Computed values

Calculations on n-type carriers in SnGeO3 (R-3) with r2SCAN with spin–orbit coupling yield a thermoelectric power at 300 K and a carrier density of 1e+18 cm⁻³ of -637 μV/K, a thermoelectric power at 300 K and a carrier density of 1e+19 cm⁻³ of -439 μV/K, a thermoelectric power at 300 K and a carrier density of 1e+20 cm⁻³ of -242 μV/K and a thermoelectric power at 300 K and a carrier density of 1e+21 cm⁻³ of -64 μV/K.